DFT results

formula & case & functional & Se 4p share of the extra electron's orbital in the rearranged anion [%] & root-mean-square radius of the extra electron's orbital in the rearranged anion [Å] \\
\hline
gaseous Se(SiMe3)F & name: fluoro(trimethylsilyl)selenium & ωB97M-V//ωB97X-D3(BJ) & 95 & 1.6 \\